reaction MoCpN(CO)* → MoCp(CO)* + N* on Mo(110) | harmonic transition-state theory on optB88-vdW//rev-vdW-DF2 (remark: the same calculation in rev-vdW-DF2 missed its lab check on barriers; close to its periodic image, so may depend on the cell's size) | log10 of the backward rate constant in s⁻¹ (300 °C, per site at unit coverages) 10.8
H transfer from adsorbed CHNH to the Si/Ti-terminated C54-TiSi2(131) surface (unit cell with a < b < c) to give HCN* and H* | harmonic transition-state theory on RPBE//rev-vdW-DF2 (remark: the surface itself rearranges) | log10 of the backward rate constant in s⁻¹ (300 °C, per site at unit coverages) 7.6
cleavage of chlorine from surface-bound Ta(CH3)3Cl, with Ta(CH3)3 and Cl both staying adsorbed, on TaSi2(10-12) terminated by silicon | harmonic transition-state theory on RPBE//rev-vdW-DF2 (remark: the surface itself rearranges) | log10 of the backward rate constant in s⁻¹ (300 °C, per site at unit coverages) 1.2
SiH2Cl2* dissociation to SiHCl2* + H* over Si-precovered, Si-terminated CoSi2(111) (16.1 adatoms/nm²), lateral cell area: 1.12 nm² | harmonic transition-state theory on RPBE//rev-vdW-DF2 | log10 of the backward rate constant in s⁻¹ (300 °C, per site at unit coverages) 1.3 | log10 of the reaction probability per collision from the gas (300 °C) -11.2
the reaction SiF3CH3* → SiF2CH3* + F* on Si-terminated PtSi(011) (axes b < a < c) | harmonic transition-state theory on RPBE//rev-vdW-DF2 | log10 of the backward rate constant in s⁻¹ (300 °C, per site at unit coverages) -5.2 | log10 of the reaction probability per collision from the gas (300 °C) -15.2
splitting of adsorbed O2 into 2 adsorbed oxygen atoms on the ruthenium (0001) surface bearing 1.9 acetylacetonate groups per square nanometer, 1.59 nm² cell, acac: acetylacetonate | harmonic transition-state theory on RPBE//rev-vdW-DF2 (remark: no saddle, as the path falls straight to the products) | log10 of the backward rate constant in s⁻¹ (300 °C, per site at unit coverages) -14.1
the reaction SiN(CH3)2* → N(CH3)2* + Si* on Si-terminated tetragonal MoSi2(112) | harmonic transition-state theory on optB88-vdW//rev-vdW-DF2 (remark: the same calculation in rev-vdW-DF2 missed its lab check on barriers; no saddle, as the path falls straight to the products) | log10 of the backward rate constant in s⁻¹ (300 °C, per site at unit coverages) 7.9
the reaction SiI3N(C(CH3)(NCH(CH3)2))(CH(CH3)2)* → iPr-amd* + SiI3* on Si-terminated NiSi2(111), iPr-amd: N,N'-diisopropylacetamidinate | harmonic transition-state theory on r²SCAN+rVV10//rev-vdW-DF2 (remark: the same calculation in rev-vdW-DF2 missed its lab check on barriers) | log10 of the backward rate constant in s⁻¹ (300 °C, per site at unit coverages) -19.4 | log10 of the reaction probability per collision from the gas (300 °C) -19.0
the reaction SiF3N(CH3)2* → N(CH3)2* + SiF3* on Si-terminated Mo3Si(110) | harmonic transition-state theory on RPBE//rev-vdW-DF2 (remark: DFT didn't follow the whole path) | log10 of the backward rate constant in s⁻¹ (300 °C, per site at unit coverages) 3.4 | log10 of the reaction probability per collision from the gas (300 °C) -14.8
breakdown of Ni(CO)3 already adsorbed on nickel (111) into Ni(CO)2* and CO* | harmonic transition-state theory on RPBE//rev-vdW-DF2 (remark: no saddle was found on the path; a reactant or product has no intact minimum) | log10 of the backward rate constant in s⁻¹ (300 °C, per site at unit coverages) 10.8
AlBr* dissociation to Al* and Br* on Al-terminated Al3Ta(110) | harmonic transition-state theory on rev-vdW-DF2 (remark: this method missed its lab check on barriers; the saddle is mainly another motion than the bond's breaking) | log10 of the backward rate constant in s⁻¹ (300 °C, per site at unit coverages) 8.5 | log10 of the reaction probability per collision from the gas (300 °C) 0.0
surface reaction SiCl3OCH3_ads → CH3O_ads + SiCl3_ads on NbSi2(10-12), Si termination | harmonic transition-state theory on RPBE//rev-vdW-DF2 (remark: DFT didn't follow the whole path) | log10 of the backward rate constant in s⁻¹ (300 °C, per site at unit coverages) 1.2 | log10 of the reaction probability per collision from the gas (300 °C) -15.8